We ran HSE06 on r2SCAN geometries on interstitial Cu at the Frank partial of interstitial type in Si [Fd3̄m] (Burgers vector 1/3⟨111⟩, line along ⟨110⟩, fault plane (111), core structure: 5/7 ring, with every atom fourfold, one defect per 15.4 Å of line) (remark: the same calculation in r2SCAN missed its lab check) and found that its binding energy to the dislocation (positive if they attract, Fermi level 0.19 eV above the valence band) is 0.49 eV and its binding energy to the dislocation (positive if they attract, Fermi level 0.8 eV above the valence band) is 0.54 eV.
When Ta on Ru's site at the basal ⟨a⟩ edge dislocation in Ru [P6₃/mmc] (Burgers vector b = 1/3⟨11-20⟩, dislocation line ∥ ⟨1-100⟩, glide plane (0001), defect spacing along the line 9.3 Å) is calculated with PBEsol (remark: the same calculation in r2SCAN missed its lab check in other metals), the binding energy to the dislocation (positive if they attract) is 1.14 eV.
When Sn on Si's site at the Si core of the basal 90° Shockley partial in SiC [P6₃mc] (4H polytype, Burgers vector 1/3⟨1-100⟩, line along ⟨11-20⟩, glide plane (0001), core structure: glide set, with the double-period reconstruction, one defect per 12.3 Å of line) is calculated with r2SCAN (remark: this method missed its lab check in Si), the binding energy to the dislocation (positive if they attract, charge 0) is 0.95 eV.
When Al on Mo's site at the 1/2⟨111⟩ edge dislocation in Mo [Im-3m] (Burgers vector 1/2⟨111⟩, line along ⟨112⟩, glide plane (110), one defect per 7.7 Å of line) is calculated with RPBE on PBEsol geometries (remark: the same calculation in r2SCAN missed its lab check in other metals), the binding energy to the dislocation (positive if they attract) is 0.45 eV.
We ran HSE06 on r2SCAN geometries on Cr on Ga's site at the As core of the 90° Shockley partial in GaAs [F-43m] (Burgers vector 1/6⟨112⟩, line along ⟨110⟩, glide plane (111), core structure: glide set, with the double-period reconstruction, one defect per 16.0 Å of line) (remark: the same calculation in r2SCAN missed its lab check in Si; includes the potential of a charged line, which depends on the cell) and found that its binding energy to the dislocation (positive if they attract, Fermi level 0.25 eV above the valence band) is 0.94 eV and its binding energy to the dislocation (positive if they attract, Fermi level 1.11 eV above the valence band) is 1.45 eV.
When interstitial O at the 1/2⟨110⟩ 60° dislocation in Ir [Fm3̄m] (dislocation with b = 1/2⟨110⟩ lying along ⟨110⟩ in the (111) slip plane, defect–image distance 8.1 Å along the line) is calculated with r2SCAN on PBEsol geometries (remark: this method missed its lab check in other metals), the binding energy to the dislocation (positive if they attract) is 1.92 eV.
We ran r2SCAN on O on N's site at the threading mixed (a+c) dislocation in GaN [P6₃mc] (b = (1/3)⟨11-23⟩, u = [0001], gliding on (11̄00), lowest-energy core of those found, linear defect density 1/(10.4 Å)) (remark: this method missed its lab check in Si; may not be converged with the cell's size; the clean core glided as it trapped holes) and found that its binding energy to the dislocation (positive if they attract, Fermi level 0.5 eV above the valence band) is 1.32 eV and its binding energy to the dislocation (positive if they attract, Fermi level 1.99 eV above the valence band) is 1.67 eV.
We ran PBEsol on W on Ta's site at the 1/2⟨111⟩ screw dislocation in Ta [Im3̄m] (b = 1/2⟨111⟩, line direction ⟨111⟩, defect spacing of 8.5 Å along the line) (remark: the same calculation in r2SCAN missed its lab check; only the best place tried, as it's hardly bound or is repelled) and found that its binding energy to the dislocation (positive if they attract) is -0.01 eV.
When interstitial He at the 1/2⟨111⟩ 71° mixed dislocation in W [Im3̄m] (dislocation with b = 1/2⟨111⟩ lying along ⟨111⟩ in the (110) slip plane, defect–image distance 8.2 Å along the line) is calculated with RPBE on PBEsol geometries (remark: the same calculation in r2SCAN missed its lab check), the binding energy to the dislocation (positive if they attract) is 3.04 eV.
When Ni on Cu's site at the 1/2⟨110⟩ edge dislocation in Cu [Fm-3m] (Burgers vector 1/2⟨110⟩, line along ⟨112⟩, glide plane (111), one defect per 8.7 Å of line) is calculated with r2SCAN on PBEsol geometries (remark: this method missed its lab check), the binding energy to the dislocation (positive if they attract) is 0.03 eV.